DFT (PBEsol) predicts that a (101) thin film of Al4 Cr1 (film thickness ca. 12 Å, Miller indices {215} in the underlying tetragonal lattice, Ga substitution at the outermost Al positions) has a work function φ of 4.39 eV.